First-principles data

| compound | symmetry | case | theory | calculated Kane energy EP of the lowest direct interband transition [eV] |
|---|---|---|---|---|
| MgBeSe2 | I-42d | gap: HSE06, wavelength: 589, thickness: 500 | r²SCAN | 0.00 |
| wurtz-stannite Cu2MgSiSe4 | - | gap: HSE06, wavelength: 589, thickness: 500 | r²SCAN+rVV10 | 1.28 |